Computed values

Formula; Space group; System; Functional; Remark; Result
a-InZnO (In:Zn = 5:1); -; "O atom (bonded to 4 In; 2.25 Å from the defect) at an O vacancy (charge 0; the missing O was bonded to 3 In; nearest metals In at 1.6 Å, In at 1.7 Å, In at 2.0 Å and In at 3.8 Å)"; r²SCAN; "such values missed their lab check; a learned potential made the glass"; "nuclear quadrupole coupling constant C_Q of ¹⁷O -2.00 MHz; quadrupolar asymmetry 0.41"
bromellite (BeO); -; vacant O site, total magnetic moment 1 μB for q = +1 and 0 μB for q = 0; HISS; such values missed their lab check; "Franck–Condon relaxation energy in charge state +1 after a vertical transition from charge state 0 1.96 eV; dimensionless Huang–Rhys coupling constant S for the defect relaxing in charge state +1 from its charge 0 geometry 24; effective phonon energy ħΩ in charge state +1, along the +1/0 configuration coordinate 76 meV; Franck–Condon relaxation energy in charge state 0 after a vertical transition from charge state +1 1.89 eV; dimensionless Huang–Rhys coupling constant S for the defect relaxing in charge state 0 from its charge +1 geometry 21; effective phonon energy ħΩ in charge state 0, along the +1/0 configuration coordinate 82 meV"
H interstitial near the m-ZrO2(001)/a-SiO2 interface; -; position 6.8 Å into a-SiO2 from interface 2, 1 O nearest neighbours at charge +1, 1 Si nearest neighbours at charge -1, E_F at the top of the m-ZrO2 valence band, chemical potential set by H2 molecules; HSE; "one site in one model; its depth differs with its charge; not checked against measurements"; formation energy (q = +1) -2.59 eV
beta-Si3N4; -; defect pair of O in an interstitial position and Mg on the Si site, charge -1, spin 1/2, about Cs symmetry, nucleus: Si with 4 N at 1.71 to 1.79 Å, 2.5 Å from the atom with the most spin, mean of 2 alike; HSE; the isotropic part lacks core polarization; "isotropic HFCC of ²⁹Si -3.39 MHz; ²⁹Si dipolar hyperfine coupling T (A∥ = a_iso + 2T) -2.40 MHz"
4H-SiC; -; defect pair of Mg on the Si site and Ga on the Si site, 4H polytype, charge 0, spin 3/2, on the hexagonal site of Si and the quasi-cubic site of Si, about Cs symmetry, nucleus: Mg with 4 C at 2.08 to 2.17 Å, part of the defect, 2.08 Å from the atom with the most spin; PBEsol on HSE06 geometries; -; "²⁵Mg quadrupolar coupling constant C_Q -2.29 MHz; site spin magnetisation (Voronoi-cell integration) 0.117 electrons"
Ir; Fm-3m; vacancy-assisted Bi migration, substitutional on the Ir site, paired with V_Ir; r²SCAN; -; "QTAIM charge of Bi in the ground-state configuration 0.91 e; magnetic moment of Bi in the lowest-energy state 0 μ_B; relaxation volume in the lowest-energy state 3.0 Å3; minimum Bi-Ir distance in the ground state 2.70 Å"
fluorine-passivated α-Al2O3(0001) with 10.2 fluorine atoms per nm²; -; ligand transfer F* + BBr3 → Br* + BFBr2, which hands Br to a top Al atom (originally bonded to 2 O and 2 F), 1.37 nm² slab cell; rev-vdW-DF2//r2SCAN+rVV10; "not checked against measurements; the starting site has a lower form"; "adsorption energy E_ads prior to reaction, with negative values for exothermic adsorption -0.36 eV; ΔE_rxn (separated reactants → separated products) -0.44 eV; energy of reaction from the isolated reactants to the adsorbed products, without desorption -0.74 eV; desorption energy (E_des) of the gas-phase product 0.31 eV"
A-type La2O3; -; defect pair of Zr on the La site and Al on the La site, charge 0, spin 1/2, about Cs symmetry, nucleus: La with 7 O at 2.40 to 2.65 Å, 4.01 Å from the atom with the most spin, mean of 2 alike; DD-PBE0 on HSE06 geometries; "hardly checked against measurements for such a metal; this charge is never the stable one; the isotropic part lacks core polarization"; "isotropic HFCC for lanthanum-139 19.0 MHz; anisotropic ¹³⁹La hyperfine coupling constant b (A∥ = a + 2b) 0.79 MHz"
amorphous InGaZnO_x (In/Ga/Zn molar ratio 1/4/1); -; "O atom (neighbours Ga at 1.89 Å (which has 4 O), Ga at 1.96 Å (4 O), Ga at 1.98 Å (4 O), Zn at 2.19 Å (4 O); 3.83 Å from the defect) at an O vacancy (charge +2; the missing O was bonded to 3 Ga; nearest metals Ga at 2.4 Å, Ga at 2.8 Å, Ga at 2.9 Å, Ga at 3.2 Å and Ga at 3.3 Å)"; HSE06 ΔSCF on r2SCAN geometries; "not checked against measurements; a learned potential made the glass; includes a lasting rearrangement of the glass; without the cell's charged background, about 0.2 eV higher per unit of positive charge"; XPS chemical shift ΔE_b of the O 1s level relative to its mean in the defect-free film 1.30 eV
interstitial H near the interface of SiO2 on relaxed Si0.25Ge0.75(001); -; 0.4 Å into the Si0.25Ge0.75 from interface 1, bonded to 2 Si at charge +1, bonded to 1 Si at charge -1; r²SCAN; "one site in one model; one charge is only metastable; the same calculation in HSE06 missed its lab check"; +1/0 CTL relative to the Si0.25Ge0.75 VBM 0.51 eV
O vacancy near the SiO2/strained-Si0.75Ge0.25(001) interface, strain set by Si; -; 2.0 Å into the amorphous SiO2 from interface 1, total charge 0, reaction: Si-Si + NH3 → Si-NH2 + H-Si; RPBE; "one path at one site in one model; an end point may not be fully relaxed; may include a change elsewhere in the stack; more than one step, with one saddle converged; not checked against measurements"; transition-state energy relative to the isolated neutral site and gas-phase NH3 1.81 eV
C dangling bond (backed by three Si, a C adatom over a second-layer C) with P in place of the C near the interface of SiO2 on the polar faces of 4H-SiC; -; 0.4 Å into a-SiO2 from interface 1 (a-SiO2 on Si-face (0001) 4H-SiC); HSE; "one site in one model; not checked against measurements"; passivation reaction energy (negative if exothermic) exchanging atoms with black P and graphite (Fermi level at mid-gap of 4H-SiC) -2.40 eV